Formula, System, Theory, Result
first transition state in the aqueous cleavage of the Si-Sb bond of Si(OH)3-SbH2 (a cluster model of antimony-doped silicon) by F⁻, "3 further explicit waters, etchant at 1 mol/L, associative path; at this point: Si-F forms", B3LYP-D4/C-PCM, Si-Sb bond distance (bond to the leaving group) 2.596 angstrom; imaginary frequency (absolute value) 133 cm^-1; Si···F distance for the bond being formed 2.185 angstrom; ∠(incoming group···central atom–leaving group) 79 °
the fourth transition state in the aqueous cleavage of the Si-Sb bond of SiF3-SbH2 (a cluster model of antimony-doped silicon) by HF2⁻, "3 further explicit waters, etchant at 1 mol/L, associative path; at this point: H transfer", B3LYP-D4/C-PCM, Si-Sb bond distance (bond to the leaving group) 4.416 angstrom; imaginary frequency (absolute value) 1218 cm^-1